Au2Mn [I4/mmm, No. 139] was studied in r2SCAN meta-GGA, where its V/N equals 16.7 Å³/atom.
Within PBE+D3(BJ), TiMoS2Se2 [P3m1] (-1.5% uniaxial strain along [1-100]) is found to have an a of 3.253 Å, a c of 12.21 Å, a crystal density of 5.377 g/cm3, an average nearest-neighbor distance ⟨dNN⟩ of 2.443 Å, a minimum first-shell distance around S of 2.388 Å and a maximum first-shell bond length around sulfur of 2.417 Å.